At the r2SCAN+rVV10 level, the reaction Ge-O + HCl → Ge-Cl + H-O of one molecule with one Ge-O bond in amorphous GeO2 (at one 1.75 Å bond picked as typical, with the attacked Ge bonded to 4 O, and the leaving O to 2 Ge at an angle of 126° to the bond, with the molecule beside it, before it reacts) (remark: a learned potential made the glass) shows a distance from the attacked Ge to the leaving O of 1.75 Å, a distance from the attacked Ge to the molecule's Cl of 4.06 Å, a distance from the molecule's Cl to the transferred H of 1.30 Å and a distance from the leaving O to the transferred H of 3.05 Å.